Calculations on cyclo-CCCHCHCH_ads at the Ru(10-11) surface with r²SCAN+rVV10//rev-vdW-DF2 (remark: the same calculation in rev-vdW-DF2 missed its lab check) yield a formation energy (reference species: CH4(g), H2(g)) of 5.11 eV.
Calculations on the SiSiSi/Ir(211) adsorption system with r²SCAN+rVV10//rev-vdW-DF2 (remark: the same calculation in rev-vdW-DF2 missed its lab check; an adsorbate's atoms are at most weakly bonded to each other) yield a formation energy (reference species: SiH4(g), H2(g)) of -7.00 eV.
Calculations on F_O in low-density a-InGaZnO4 (5.53 g/cm³) (mean over sites, Fermi level at the conduction band minimum, against ½F2 and ½O2) with DFT (r2SCAN) (remark: a learned potential made the glass; not checked against measurements) yield an E_form, charge state +1 of -1.08 eV.
With r²SCAN+rVV10//rev-vdW-DF2, we obtain for cyclo[CH2CH2CH2CH2CH] adsorbed on Si-terminated IrSi(011) (axes b < a < c) (remark: the same calculation in rev-vdW-DF2 missed its lab check) a formation energy (reference species: CH4(g), H2(g)) of 3.19 eV.
Calculations on near-interface V_O, SiO2 on Si-strained Si0.75Ge0.25(001) (0.2 Å into the Si0.75Ge0.25 from interface 2, at a site bonded to 2 Si, Fermi level at the VBM of Si0.75Ge0.25, against O2 molecules) with DFT (r2SCAN) (remark: one site in one model; not checked against measurements) yield an E_form(q = +2) of 7.80 eV and an E_form(q = 0) of 5.42 eV.
With r²SCAN+rVV10//rev-vdW-DF2, we obtain for atomic H adsorbed on Si-terminated tetragonal MoSi2(112) precovered with 4.0 N(CH3)2 per nm² (1.24 nm² cell) (remark: the same calculation in rev-vdW-DF2 missed its lab check on clean surfaces) a formation energy w.r.t. H2 gas of -0.38 eV and an adsorption energy difference from the bare surface (positive if weaker) of 0.24 eV.
Calculations on the CH3CH(C)NCHCNCCH2/Ni(111) adsorption system with r²SCAN+rVV10//rev-vdW-DF2 (remark: the same calculation in rev-vdW-DF2 missed its lab check) yield a formation energy relative to CH4(g), NH3(g) and H2(g) of 10.16 eV.
Calculations on amorphous indium gallium zinc oxide (In:Ga:Zn = 10:1:1 in atomic ratio) with interstitial oxygen (at a site where it rests at charge 0 as a peroxide ion, with O bonded to In at 2.24 Å, Ga at 2.26 Å, In at 2.27 Å, and O bonded to In at 2.14 Å, In at 2.29 Å, Fermi level at the conduction band minimum, against ½O2) with DFT (r2SCAN) (remark: a learned potential made the glass; not checked against measurements, and a related check on crystals missed; a single hole may be bound too weakly; one site in one model) yield an E_form, charge state -1 of 0.59 eV.
Calculations on cyclo[CH(SiI2)CHCHCHCH] adsorbed on Ni-terminated δ-Ni2Si(100) (axes b < a < c) with rev-vdW-DF2 (remark: this method missed its lab check) yield a formation energy relative to HI(g), SiH4(g), CH4(g) and H2(g) of 0.73 eV.
Calculations on the chlorine-on-oxygen substitutional defect in amorphous indium-gallium-zinc oxide (In:Ga:Zn molar ratio of 1:4:1) (at an O site originally bonded to Zn at 1.96 Å, Zn at 1.98 Å, Ga at 2.02 Å, In at 2.17 Å, Fermi level at the conduction band minimum, against ½Cl2 and ½O2) with DD-PBE0 (remark: a learned potential made the glass; not checked against measurements; one site in one model) yield an E_form, charge state +1 of 2.93 eV and an E_form, charge state -1 of 3.12 eV.
Calculations on V_O near the a-HfO2/1L-WSe2 interface (4.2 Å into the amorphous HfO2 from interface 2, at a site bonded to 3 Hf, Fermi level at the VBM of monolayer WSe2, against O2 molecules) with r²SCAN+rVV10 (remark: one site in one model; a nearby site is lower; a lower state of another sort isn't counted; a lower structure may be missing; not checked against measurements) yield an E_form(q = +2) of 3.72 eV.
With optB88-vdW//rev-vdW-DF2, we obtain for atomic Si adsorbed on Si-terminated Mo5Si3(110) (remark: the same calculation in rev-vdW-DF2 missed its lab check) a formation energy (reference species: SiH4(g), H2(g)) of 0.14 eV.
Calculations on HCOO adsorbed on Mo(110) with an O precoverage of 10.7 nm⁻² (1.12 nm² cell) with rev-vdW-DF2 (remark: this method missed its lab check on clean surfaces; the layer has a lower arrangement that the search missed) yield a formation energy relative to H2O(g), CH4(g) and H2(g) of 0.23 eV and an adsorption energy difference from the bare surface (positive if weaker) of 0.38 eV.
Calculations on fluorine substituting for oxygen in amorphous gallium zinc oxide with Ga:Zn = 1:1 (at an O site originally bonded to Ga at 1.83 Å, Ga at 1.84 Å, Zn at 1.98 Å, Fermi level at the conduction band minimum, against ½F2 and ½O2) with DFT (r2SCAN) (remark: a learned potential made the glass; not checked against measurements; one site in one model) yield an E_form, charge state +1 of 0.25 eV and an E_form, charge state -1 of 0.97 eV.
With DFT (r2SCAN), we obtain for V_O defect in the interface region of a-HfO2 on a-InGaZn4O7 (4.3 Å into the amorphous HfO2 from interface 2, at a site bonded to 4 Hf, Fermi level at the VBM of amorphous InGaZn4O7, against O2 molecules) (remark: one site in one model; not converged with the cell's size; a lower structure may be missing; not checked against measurements) an E_form(q = +2) of -0.22 eV.
Calculations on AlBr2 adsorbed on the Al/Sc termination of Al3Sc(111) with RPBE//rev-vdW-DF2 (remark: the same calculation in rev-vdW-DF2 missed its lab check) yield an E_f [reference phases: Al(s), HBr(g), H2(g)] of -2.77 eV.
With optB88-vdW//rev-vdW-DF2, we obtain for SiH2SiH2 adsorbed on Ni/Si-terminated NiSi(010) (axes b < a < c) (remark: the same calculation in rev-vdW-DF2 missed its lab check; some starts fell apart, so it may be short-lived) a formation energy (reference species: SiH4(g), H2(g)) of -1.34 eV.
Calculations on amorphous indium gallium zinc oxide (In:Ga:Zn = 4:2:3 in atomic ratio) with interstitial chlorine (at a site where it rests at charge -1 as a chloride ion, with Cl bonded to Zn at 2.25 Å, In at 2.73 Å, Zn at 2.74 Å, Fermi level at the conduction band minimum, against ½Cl2) with DFT (r2SCAN) (remark: a learned potential made the glass; not checked against measurements; one site in one model) yield an E_form, charge state -1 of -0.33 eV.
With DFT (r2SCAN), we obtain for interstitial H near the interface of amorphous HfO2 on amorphous SiO2 (2.3 Å into the amorphous SiO2 from interface 2, bonded to 1 O at charge +1, bonded to 1 Si at charge -1, Fermi level at the VBM of amorphous HfO2, against H2 molecules) (remark: one site in one model; includes a wider rearrangement of the stack; the H stays a proton, with its electrons on the stack's own atoms; not checked against measurements) an E_form(q = 0) of 1.66 eV.
Calculations on CH2CHC adsorbed on the (110) facet of Mo3Si with Si as the terminating layer with RPBE//rev-vdW-DF2 (remark: the same calculation in rev-vdW-DF2 missed its lab check) yield a formation energy (reference species: CH4(g), H2(g)) of 3.95 eV.
With DD-PBE0, we obtain for amorphous indium gallium zinc oxide (In:Ga:Zn = 2:1:2 in atomic ratio) with interstitial oxygen (at a site where it rests at charge 0 as a peroxide ion, with O bonded to Zn at 2.00 Å, In at 2.14 Å, and O bonded to Zn at 1.93 Å, In at 2.27 Å, Fermi level at the conduction band minimum, against ½O2) (remark: a learned potential made the glass; not checked against measurements, and a related check on crystals missed; a single hole may be bound too weakly; one site in one model) an E_form, charge state -1 of 0.35 eV.
With HISS, we obtain for an O vacancy near the interface of amorphous HfO2 on amorphous In3GaZn2O8 (5.5 Å into the amorphous In3GaZn2O8 from interface 2, at a site bonded to 1 Ga + 1 In + 1 Zn, Fermi level at the VBM of amorphous In3GaZn2O8, against O2 molecules) (remark: one site in one model; a nearby site is lower; a lower state of another sort isn't counted; not converged with the cell's size; a lower structure may be missing; not checked against measurements) an E_form(q = +2) of -2.61 eV.
Calculations on O_i defect in amorphous In-Zn oxide, cation ratio In:Zn = 2:1 (at a site where it rests at charge 0 as a peroxide ion, with O bonded to In at 2.07 Å, In at 2.37 Å, and O bonded to Zn at 2.02 Å, In at 2.26 Å, In at 2.28 Å, Fermi level at the conduction band minimum, against ½O2) with DFT (r2SCAN) (remark: a learned potential made the glass; not checked against measurements, and a related check on crystals missed; one site in one model; includes a lasting rearrangement of the glass) yield an E_form, charge state -2 of -0.58 eV.
With DD-PBE0, we obtain for chlorine substituting for oxygen in amorphous indium zinc oxide with In:Zn = 1:5 (at an O site originally bonded to Zn at 1.96 Å, Zn at 1.98 Å, Zn at 2.00 Å, In at 2.23 Å, Fermi level at the conduction band minimum, against ½Cl2 and ½O2) (remark: a learned potential made the glass; not checked against measurements; one site in one model) an E_form, charge state +1 of 1.76 eV.
Calculations on Al(CH3CH(CH2)CH3)2Cp adsorbed on Al-terminated θ-CuAl2(001) with optB88-vdW//rev-vdW-DF2 (remark: the same calculation in rev-vdW-DF2 missed its lab check) yield a ΔEf (reference: Al(CH3CH(CH2)CH3)2Cp gas) of -1.42 eV and an E_f [reference phases: Al(s), CH4(g), H2(g)] of 9.25 eV.
With RPBE//rev-vdW-DF2, we obtain for CH3C(N)N adsorbed on the Al/Co termination of CoAl(110) (remark: the same calculation in rev-vdW-DF2 missed its lab check) a formation energy relative to CH4(g), NH3(g) and H2(g) of 3.25 eV.
With rev-vdW-DF2, we obtain for the BCl/Rh(111) adsorption system (remark: this method missed its lab check) a formation energy relative to BH3(g), HCl(g) and H2(g) of -2.86 eV.
Calculations on the nitrogen-on-oxygen substitutional defect in amorphous indium-gallium-zinc oxide (In:Ga:Zn molar ratio of 2:1:1) (at an O site originally bonded to In at 2.10 Å, In at 2.17 Å, In at 2.19 Å, In at 2.38 Å, Fermi level at the conduction band minimum, against ½N2 and ½O2) with HISS (remark: a learned potential made the glass; not checked against measurements, and a related check on crystals missed; one site in one model) yield an E_form, charge state -1 of 3.41 eV.
With hybrid DFT (HSE06), we obtain for the fluorine-on-oxygen substitutional defect in amorphous indium-gallium-zinc oxide (In:Ga:Zn molar ratio of 5:1:3) (at an O site originally bonded to Zn at 1.91 Å, Zn at 1.98 Å, In at 2.16 Å, In at 2.23 Å, Fermi level at the conduction band minimum, against ½F2 and ½O2) (remark: a learned potential made the glass; not checked against measurements; one site in one model) an E_form, charge state +1 of -0.64 eV and an E_form, charge state -1 of 2.56 eV.
Calculations on SiHCl adsorbed on the Si/Ti termination of Ti5Si3(0001) with RPBE//rev-vdW-DF2 (remark: the same calculation in rev-vdW-DF2 missed its lab check; the program warned about an electronic state) yield a formation energy relative to SiH4(g), HCl(g) and H2(g) of -1.80 eV.
Calculations on the nitrogen-on-oxygen substitutional defect in amorphous indium-gallium-zinc oxide (In:Ga:Zn molar ratio of 2:2:1) (at an O site originally bonded to Ga at 1.86 Å, In at 2.09 Å, In at 2.23 Å, Fermi level at the conduction band minimum, against ½N2 and ½O2) with hybrid DFT (HSE06) (remark: a learned potential made the glass; not checked against measurements, and a related check on crystals missed; a single hole may be bound too weakly; one site in one model) yield an E_form, charge state 0 of 4.49 eV.
Calculations on Al(CH3)2Cl2 adsorbed on the (100) facet of RuAl with Al as the terminating layer with optB88-vdW//rev-vdW-DF2 (remark: the same calculation in rev-vdW-DF2 missed its lab check) yield a formation energy relative to Al(s), CH4(g), HCl(g) and H2(g) of -3.71 eV.